Simulation summary

C5CrSi3Ti (space group P3m1, no. 156), +0.5% (0001) biaxial strain
functional: r2SCANh
largest on-site spin moment: 2.066 μ_B
total energy per atom referenced to zero strain: 0.798 meV atom⁻¹
direction-averaged in-plane stress σ_ip (positive for tension): 2.314 GPa

GeO4Ti (space group Cc, no. 9), -2% (100) biaxial strain
functional: evGW0@PBEsol
remark: doubtful: the step to a band edge, which was taken from another method's bands, may not hold here
computed E_g: 7.25 eV

PdTe2 (space group P-3m1), -2% uniaxial strain along [11-20]
functional: DFT (PBEsol)
DOS within ~0.2 eV of E_F: 0.487 states/eV per atom
average v_F: 6.744 10⁵ m/s
total energy per atom referenced to zero strain: 2.327 meV atom⁻¹
uniaxial stress (tension positive): -1.534 GPa

BaILiO6Sr (space group R3, no. 146)
functional: DFT (PBEsol)
remark: doubtful
direction-averaged hole mass m_h (harmonic mean): 1.469 m₀

BGa2In2Sb5 (space group I-4m2, no. 119)
functional: r2SCAN meta-GGA
DOS within ~0.2 eV of E_F: 0.050 states/eV per atom

palladium platinum fluoride PdPtF6 (space group R-3, no. 148), under uniaxial strain of +0.5% in the [0001] direction
functional: HSE06 hybrid DFT
remark: doubtful: it relaxed to a cell whose proportions differ from the given one's by over 8%
DOS within ~0.2 eV of E_F: 0.562 states/eV per atom
total energy per atom referenced to zero strain: 0.034 meV atom⁻¹
uniaxial stress (tension positive): 0.172 GPa

Rb2InBiI6 (space group R3), at 4 GPa
functional: HSE06 hybrid DFT
computed E_g: 1.61 eV

barium hafnium oxide Ba6HfO8 (space group Fm-3m, no. 225)
functional: r2SCAN+rVV10
volume per atom: 20.5 A^3/atom

intermetallic La2RuPd (space group Fm-3m, no. 225)
functional: r2SCAN meta-GGA
formation energy from the elements: -0.44 eV per atom

B3P2Sb (space group P3m1, no. 156), +1.5% (0001) biaxial strain
functional: r2SCAN meta-GGA
total energy per atom referenced to zero strain: 6.603 meV atom⁻¹
direction-averaged in-plane stress σ_ip (positive for tension): 5.097 GPa

ordered Mg0.5Hg0.5Te (space group P-4m2, no. 115), cell parameters taken from CdHgTe2
functional: SOGGA11-X
computed E_g: 2.98 eV

beryllium copper chloride BeCu2Cl4 (space group I-42m, no. 121), at 16 GPa
functional: HSE06 hybrid DFT
remark: without LO-TO splitting
highest phonon wavenumber at q = 0 (without LO–TO splitting): 640 cm^-1

delafossite AgInO2 (space group R-3m, no. 166), under uniaxial strain of -2.4% in the [1-100] direction
functional: PET-OMat-S (machine-learned potential)
total energy per atom referenced to zero strain: 3.418 meV atom⁻¹
uniaxial stress (tension positive): -2.938 GPa

CH5NO2 (space group Pc, no. 7), at 4 GPa
functional: PBEsol+D3(BJ)
volume per atom: 7.1 A^3/atom

O4SSe3Te4 (space group Cm, no. 8)
functional: rVV10
electron effective mass: 0.22 m₀

rubidium bromide RbBr2 (space group C2/m, no. 12)
functional: DFT (PBEsol)
remark: without LO-TO splitting
highest phonon wavenumber at q = 0 (without LO–TO splitting): 227 cm^-1